Simulation summary

[harmonic transition-state theory on rev-vdW-DF2] elementary step CH3NH* + * → CH3* + NH* on Si-terminated TiSi2(111) in the C54 phase (remark: this method missed its lab check on barriers; a lower minimum than the products' lies just after the saddle): log10 of the reverse rate coefficient in s⁻¹ per surface site at 300 °C, for unit coverages of the reacting species = -4.9
[PBEsol on HSE06 geometries] 4H-SiC in P63mc, interstitial Fe, 4H polytype, charge +1, spin 3/2, about C3v symmetry, nucleus: Fe with 6 C at 2.08 to 2.37 Å and 6 Si at 2.15 to 2.48 Å, part of the defect and with the most spin: integrated spin magnetization in the atom's Voronoi volume = 2.260 electrons
[HSE06//r²SCAN+rVV10] bare bixbyite In2O3(111) (remark: a thin slab's edges, which may be those of its other face): E_VBM vs. vacuum level = -7.18 eV, CBM energy relative to vacuum = -4.79 eV
[DD-r²SCAN] α-quartz SiO2 in P3221, As on Si's site next to interstitial H, net spin 0 μB at charge 0 and 1 μB at charge -1 (remark: it has rearranged away from the named sites; one charge is never the lowest (negative U)): configuration-coordinate difference ΔQ between the q = 0 and q = -1 equilibrium geometries = 8.91 amu^½ Å, largest shift in atomic position between the relaxed 0 and -1 charge states = 1.10 Å
[ωB97M-V/C-PCM//B3LYP-D4] H3PO4-mediated B–N bond scission in the SiBN model cluster B(OH)2-NHSiH3 in water, 1 M etchant, 3 more waters treated explicitly, associative channel (remark: this method missed its lab check): maximum Gibbs energy rise from the reactants or any minimum to a later transition state at 25 °C = 53.8 kJ/mol, base-10 logarithm of the per-bond Eyring rate in s⁻¹ at 25 °C and an etchant concentration of 1 mol L⁻¹ = 3.4
[r²SCAN+rVV10] pristine TiN (100) facet, N atom (bonded to 2 C and Hf, and to Ti of the surface; N-C 1.46 to 1.47 Å, N-Hf 2.29 Å, N-surface Ti 2.28 Å; one of 2 alike) of intact adsorbed HfCp(NMe2)3, adsorbate coverage of 0.86 per nm²: vertical position with respect to the top non-H surface atom prior to adsorption = 2.3 Å
[ωB97M-V//PBE0-D3(BJ)] the gas-phase reaction Pt(triaz)2 → Pt(triaz) + triaz, triaz: 1,3-diisopropyltriazenido (remark: not checked against measurements): BDE at 298 K = 441.8 kJ/mol, ΔG_rxn at 298 K and 1 bar = 366 kJ/mol, ΔG_rxn at 500 K and 1 bar = 314 kJ/mol, ΔG_rxn at 700 K and 1 bar = 264 kJ/mol
[LDA] polar orthorhombic (Pca21) HfO2 with Bi on 6.25% of the cation sites and compensating vacancies on 1.56% of the O sites, fully relaxed, one Hf30Bi2O63 SQS, uniform switching through the tetragonal P4_2/nmc structure (remark: not checked against measurements; the tetragonal structure is distorted): activation barrier for ferroelectric switching = 79.4 meV per formula unit, energy difference between the reversed and initial states at fixed dopant positions = 43.6 meV per formula unit, spontaneous polarization P_s (half the switched charge along c) = 50.8 μC cm⁻²
[PBEsol] tantalum cluster (n = 5) on a bare TaN(100) substrate in the distorted cubic phase, before reaction with the surface (remark: the same calculation in r2SCAN+rVV10 missed its lab check; rests on an intact structure that is metastable against reacting with the surface; a soft, vacancy-free slab, unlike the real crystal): energy of the heaped or upright form less the flat-lying form = 0.30 eV
[r²SCAN + spin-orbit coupling + Boltzmann transport with a constant mean free path] GeP3 (germanium triphosphide) in R-3m, no. 166, cell and coordinates from the r²SCAN meta-GGA (remark: not checked against measurements): Δρ_⊥/ρ_0 (orbital, averaged over three axes, Bλ = 100 T·nm) = 0.69 %, Δρ_⊥/ρ_0 (orbital, averaged over three axes, Bλ = 1000 T·nm) = 24 %, three-axis-averaged longitudinal orbital magnetoresistance at Bλ = 100 T·nm = 0.38 %, three-axis-averaged longitudinal orbital magnetoresistance at Bλ = 1000 T·nm = 15 %
[HSE06] Al7BN8 in Cm, Ti on Al's site, an ordered alloy, on the 4b site with 4 N neighbours at a mean 1.90 Å (remark: less sure for a partly filled d or f shell; the host's gap may be too narrow; this method missed its lab check): ε(+1/0) − E_v = 3.12 eV, donor ionization energy (+1/0) = 1.93 eV, acceptor ionization energy (0/-1) = 4.38 eV, E_c − ε(0/-1) = 0.68 eV
[RPBE ΔSCF on r²SCAN+rVV10 geometries] bare W(110), Cl atom (in Cl3MoO; bonded to Mo, and to 3 W of the surface) of the adsorbed product of the step MoOCl4 → MoOCl3* + Cl*, coverage 0.88 per nm² (remark: its lab check passed, but had no case like this; not fully relaxed in its magnetic state; the product may have lower forms): Fermi-referenced Cl 2p3/2 XPS binding energy calibrated to a single measured peak = 199.65 eV